r2SCAN+rVV10 shifted to the HSE06 gap gives Ba(SeH)I (space group C2/m) a threshold energy for direct absorption of 1 per micrometer of 4.52 eV, a calculated absorption onset relative to the band gap of 0.23 eV, a threshold energy for direct absorption of 10 per micrometer of 4.86 eV, a direct-transition absorption coefficient α(589 nm) of 0.00 per μm and an ideal solar cell efficiency for a 0.5 μm thick absorber with direct absorption only of 0.0 %.
r2SCAN+rVV10 shifted to the HSE06 gap predicts that C28H28CdCl2N8 (space group No. 2) has a threshold energy for direct absorption of 1 per micrometer of 4.96 eV, a calculated absorption onset relative to the band gap of 0.07 eV, a threshold energy for direct absorption of 10 per micrometer of 5.38 eV, a direct-transition absorption coefficient α(589 nm) of 0.00 per μm and an ideal solar cell efficiency for a 0.5 μm thick absorber with direct absorption only of 0.0 %.
r2SCAN+U+rVV10 shifted to the HSE06 gap predicts that CoC2O4·4H2O (space group P-1) has a threshold energy for direct absorption of 1 per micrometer of 4.33 eV, a calculated absorption onset relative to the band gap of 0.01 eV, a threshold energy for direct absorption of 10 per micrometer of 4.41 eV, a direct-transition absorption coefficient α(589 nm) of 0.00 per μm and an ideal solar cell efficiency for a 0.5 μm thick absorber with direct absorption only of 0.0 %.
r2SCAN+rVV10 shifted to the HSE06 gap predicts that C8H10N2O7S (space group No. 2) has a threshold energy for direct absorption of 1 per micrometer of 4.17 eV, a calculated absorption onset relative to the band gap of 0.00 eV, a threshold energy for direct absorption of 10 per micrometer of 4.22 eV, a direct-transition absorption coefficient α(589 nm) of 0.00 per μm and an ideal solar cell efficiency for a 0.5 μm thick absorber with direct absorption only of 0.0 %.
r2SCAN shifted to the HSE06 gap gives Rb2Ga4O7 (space group No. 162) a threshold energy for direct absorption of 1 per micrometer of 4.79 eV, a calculated absorption onset relative to the band gap of 0.06 eV, a threshold energy for direct absorption of 10 per micrometer of 5.51 eV, a direct-transition absorption coefficient α(589 nm) of 0.00 per μm and an ideal solar cell efficiency for a 0.5 μm thick absorber with direct absorption only of 0.0 %.
r2SCAN+U shifted to the HSE06 gap predicts that DyCrO3 (space group Pnma) (remark: 4f levels left out) has a threshold energy for direct absorption of 1 per micrometer of 4.67 eV, a calculated absorption onset relative to the band gap of 0.25 eV, a threshold energy for direct absorption of 10 per micrometer of 5.27 eV, a direct-transition absorption coefficient α(589 nm) of 0.00 per μm and an ideal solar cell efficiency for a 0.5 μm thick absorber with direct absorption only of 0.0 %.
r2SCAN+rVV10 shifted to the HSE06 gap predicts that C14H19NO2 (space group P21) has a threshold energy for direct absorption of 1 per micrometer of 4.35 eV, a calculated absorption onset relative to the band gap of 0.01 eV, a threshold energy for direct absorption of 10 per micrometer of 5.21 eV, a direct-transition absorption coefficient α(589 nm) of 0.00 per μm and an ideal solar cell efficiency for a 0.5 μm thick absorber with direct absorption only of 0.0 %.
r2SCAN+rVV10 shifted to the HSE06 gap gives Cs3TlZn2Br8 (space group No. 164) a threshold energy for direct absorption of 1 per micrometer of 4.58 eV, a calculated absorption onset relative to the band gap of 0.47 eV, a threshold energy for direct absorption of 10 per micrometer of 4.61 eV, a direct-transition absorption coefficient α(589 nm) of 0.00 per μm and an ideal solar cell efficiency for a 0.5 μm thick absorber with direct absorption only of 0.0 %.
r2SCAN+rVV10 shifted to the HSE06 gap predicts that RbAgNdCl5 (space group No. 15) (remark: 4f levels left out) has a threshold energy for direct absorption of 1 per micrometer of 4.99 eV, a calculated absorption onset relative to the band gap of 0.21 eV, a threshold energy for direct absorption of 10 per micrometer of 5.33 eV, a direct-transition absorption coefficient α(589 nm) of 0.00 per μm and an ideal solar cell efficiency for a 0.5 μm thick absorber with direct absorption only of 0.0 %.
r2SCAN shifted to the HSE06 gap + spin-orbit coupling predicts that Sr6Bi2Ga12O27 (space group No. 146) has a threshold energy for direct absorption of 1 per micrometer of 4.41 eV, a calculated absorption onset relative to the band gap of 0.24 eV, a threshold energy for direct absorption of 10 per micrometer of 4.81 eV, a direct-transition absorption coefficient α(589 nm) of 0.00 per μm and an ideal solar cell efficiency for a 0.5 μm thick absorber with direct absorption only of 0.0 %.
r2SCAN+rVV10 shifted to the HSE06 gap gives CdH2SBr2 (space group No. 36) a threshold energy for direct absorption of 1 per micrometer of 4.22 eV, a calculated absorption onset relative to the band gap of 0.26 eV, a threshold energy for direct absorption of 10 per micrometer of 4.90 eV, a direct-transition absorption coefficient α(589 nm) of 0.00 per μm and an ideal solar cell efficiency for a 0.5 μm thick absorber with direct absorption only of 0.0 %.
r2SCAN shifted to the HSE06 gap predicts that PuO(CO3) (space group No. 194) has a threshold energy for direct absorption of 1 per micrometer of 3.89 eV, a calculated absorption onset relative to the band gap of 0.63 eV, a threshold energy for direct absorption of 10 per micrometer of 3.93 eV, a direct-transition absorption coefficient α(589 nm) of 0.00 per μm and an ideal solar cell efficiency for a 0.5 μm thick absorber with direct absorption only of 0.3 %.
r2SCAN shifted to the HSE06 gap predicts that K2Ba(CO3)2 (space group No. 166) has a threshold energy for direct absorption of 1 per micrometer of 6.58 eV, a calculated absorption onset relative to the band gap of 1.54 eV, a threshold energy for direct absorption of 10 per micrometer of 7.77 eV, a direct-transition absorption coefficient α(589 nm) of 0.00 per μm and an ideal solar cell efficiency for a 0.5 μm thick absorber with direct absorption only of 0.0 %.
r2SCAN+rVV10 shifted to the HSE06 gap predicts that indium(II) chloride (space group No. 52) has a threshold energy for direct absorption of 1 per micrometer of 3.72 eV, a calculated absorption onset relative to the band gap of 0.31 eV, a threshold energy for direct absorption of 10 per micrometer of 3.85 eV, a direct-transition absorption coefficient α(589 nm) of 0.00 per μm and an ideal solar cell efficiency for a 0.5 μm thick absorber with direct absorption only of 0.7 %.
r2SCAN shifted to the HSE06 gap predicts that K4La3BiO8 (space group No. 166) has a threshold energy for direct absorption of 1 per micrometer of 4.59 eV, a calculated absorption onset relative to the band gap of 0.29 eV, a threshold energy for direct absorption of 10 per micrometer of 4.59 eV, a direct-transition absorption coefficient α(589 nm) of 0.00 per μm and an ideal solar cell efficiency for a 0.5 μm thick absorber with direct absorption only of 0.0 %.
r2SCAN+rVV10 shifted to the HSE06 gap predicts that Cs5Nb2S4Br9 (space group No. 71) has a threshold energy for direct absorption of 1 per micrometer of 3.29 eV, a calculated absorption onset relative to the band gap of 0.52 eV, a threshold energy for direct absorption of 10 per micrometer of 3.82 eV, a direct-transition absorption coefficient α(589 nm) of 0.00 per μm and an ideal solar cell efficiency for a 0.5 μm thick absorber with direct absorption only of 2.3 %.
r2SCAN shifted to the HSE06 gap gives ordered K1.5Na0.5PuO3 (space group No. 15) a threshold energy for direct absorption of 1 per micrometer of 2.96 eV, a calculated absorption onset relative to the band gap of 0.21 eV, a threshold energy for direct absorption of 10 per micrometer of 2.99 eV, a direct-transition absorption coefficient α(589 nm) of 0.00 per μm and an ideal solar cell efficiency for a 0.5 μm thick absorber with direct absorption only of 4.7 %.
r2SCAN+rVV10 shifted to the HSE06 gap predicts that C8H13NO7 (space group No. 2) has a threshold energy for direct absorption of 1 per micrometer of 4.85 eV, a calculated absorption onset relative to the band gap of 0.52 eV, a threshold energy for direct absorption of 10 per micrometer of 5.38 eV, a direct-transition absorption coefficient α(589 nm) of 0.00 per μm and an ideal solar cell efficiency for a 0.5 μm thick absorber with direct absorption only of 0.0 %.
r2SCAN+rVV10 shifted to the HSE06 gap predicts that C16H9ClF3N3O2 (space group Pc) has a threshold energy for direct absorption of 1 per micrometer of 4.01 eV, a calculated absorption onset relative to the band gap of 0.02 eV, a threshold energy for direct absorption of 10 per micrometer of 4.31 eV, a direct-transition absorption coefficient α(589 nm) of 0.00 per μm and an ideal solar cell efficiency for a 0.5 μm thick absorber with direct absorption only of 0.0 %.
r2SCAN shifted to the HSE06 gap gives LaTa7O19 (space group P-6c2) a threshold energy for direct absorption of 1 per micrometer of 4.99 eV, a calculated absorption onset relative to the band gap of 0.27 eV, a threshold energy for direct absorption of 10 per micrometer of 5.24 eV, a direct-transition absorption coefficient α(589 nm) of 0.00 per μm and an ideal solar cell efficiency for a 0.5 μm thick absorber with direct absorption only of 0.0 %.
r2SCAN+U shifted to the HSE06 gap gives SrMg30MnO32 (space group No. 123) a threshold energy for direct absorption of 1 per micrometer of 6.16 eV, a calculated absorption onset relative to the band gap of 1.98 eV, a threshold energy for direct absorption of 10 per micrometer of 6.70 eV, a direct-transition absorption coefficient α(589 nm) of 0.00 per μm and an ideal solar cell efficiency for a 0.5 μm thick absorber with direct absorption only of 0.0 %.
r2SCAN+rVV10 shifted to the HSE06 gap gives C6H11AlCl2O (space group P-1) a threshold energy for direct absorption of 1 per micrometer of 7.60 eV, a calculated absorption onset relative to the band gap of 0.26 eV, a threshold energy for direct absorption of 10 per micrometer of 7.94 eV, a direct-transition absorption coefficient α(589 nm) of 0.00 per μm and an ideal solar cell efficiency for a 0.5 μm thick absorber with direct absorption only of 0.0 %.
r2SCAN+U shifted to the HSE06 gap predicts that Fe(SeO4)F (space group C2/c) has a threshold energy for direct absorption of 1 per micrometer of 4.17 eV, a calculated absorption onset relative to the band gap of 0.22 eV, a threshold energy for direct absorption of 10 per micrometer of 4.34 eV, a direct-transition absorption coefficient α(589 nm) of 0.00 per μm and an ideal solar cell efficiency for a 0.5 μm thick absorber with direct absorption only of 0.0 %.
r2SCAN+U shifted to the HSE06 gap gives CaCdFeF6 (space group No. 102) a threshold energy for direct absorption of 1 per micrometer of 5.64 eV, a calculated absorption onset relative to the band gap of 2.97 eV, a threshold energy for direct absorption of 10 per micrometer of 7.26 eV, a direct-transition absorption coefficient α(589 nm) of 0.00 per μm and an ideal solar cell efficiency for a 0.5 μm thick absorber with direct absorption only of 0.4 %.
r2SCAN shifted to the HSE06 gap predicts that YCuF6 (space group R-3) has a threshold energy for direct absorption of 1 per micrometer of 4.35 eV, a calculated absorption onset relative to the band gap of 0.01 eV, a threshold energy for direct absorption of 10 per micrometer of 4.41 eV, a direct-transition absorption coefficient α(589 nm) of 0.00 per μm and an ideal solar cell efficiency for a 0.5 μm thick absorber with direct absorption only of 0.0 %.
r2SCAN shifted to the HSE06 gap gives K2NaDyF6 (space group No. 87) (remark: 4f levels left out) a threshold energy for direct absorption of 1 per micrometer of 8.86 eV, a calculated absorption onset relative to the band gap of 0.01 eV, a threshold energy for direct absorption of 10 per micrometer of 9.68 eV, a direct-transition absorption coefficient α(589 nm) of 0.00 per μm and an ideal solar cell efficiency for a 0.5 μm thick absorber with direct absorption only of 0.0 %.
r2SCAN shifted to the HSE06 gap gives KPuSnF6 (space group P3) a threshold energy for direct absorption of 1 per micrometer of 3.65 eV, a calculated absorption onset relative to the band gap of 0.04 eV, a threshold energy for direct absorption of 10 per micrometer of 7.43 eV, a direct-transition absorption coefficient α(589 nm) of 0.00 per μm and an ideal solar cell efficiency for a 0.5 μm thick absorber with direct absorption only of 0.2 %.
r2SCAN shifted to the HSE06 gap predicts that copper phosphate (space group No. 146) has a threshold energy for direct absorption of 1 per micrometer of 3.53 eV, a calculated absorption onset relative to the band gap of 0.07 eV, a threshold energy for direct absorption of 10 per micrometer of 3.68 eV, a direct-transition absorption coefficient α(589 nm) of 0.00 per μm and an ideal solar cell efficiency for a 0.5 μm thick absorber with direct absorption only of 1.1 %.
r2SCAN+rVV10 shifted to the HSE06 gap gives rubidium tetraphenylborate (space group No. 121) a threshold energy for direct absorption of 1 per micrometer of 4.79 eV, a calculated absorption onset relative to the band gap of 0.06 eV, a threshold energy for direct absorption of 10 per micrometer of 4.81 eV, a direct-transition absorption coefficient α(589 nm) of 0.00 per μm and an ideal solar cell efficiency for a 0.5 μm thick absorber with direct absorption only of 0.0 %.
r2SCAN shifted to the HSE06 gap predicts that dolomite (calcium magnesium carbonate) has a threshold energy for direct absorption of 1 per micrometer of 7.69 eV, a calculated absorption onset relative to the band gap of 0.48 eV, a threshold energy for direct absorption of 10 per micrometer of 7.83 eV, a direct-transition absorption coefficient α(589 nm) of 0.00 per μm and an ideal solar cell efficiency for a 0.5 μm thick absorber with direct absorption only of 0.0 %.
r2SCAN shifted to the HSE06 gap gives SrIn2Si2O8 (space group No. 14) a threshold energy for direct absorption of 1 per micrometer of 5.35 eV, a calculated absorption onset relative to the band gap of 0.94 eV, a threshold energy for direct absorption of 10 per micrometer of 5.88 eV, a direct-transition absorption coefficient α(589 nm) of 0.00 per μm and an ideal solar cell efficiency for a 0.5 μm thick absorber with direct absorption only of 0.0 %.
r2SCAN shifted to the HSE06 gap predicts that K3Sr2BiO6 (space group C2/m) has a threshold energy for direct absorption of 1 per micrometer of 3.36 eV, a calculated absorption onset relative to the band gap of 0.25 eV, a threshold energy for direct absorption of 10 per micrometer of 3.70 eV, a direct-transition absorption coefficient α(589 nm) of 0.00 per μm and an ideal solar cell efficiency for a 0.5 μm thick absorber with direct absorption only of 1.8 %.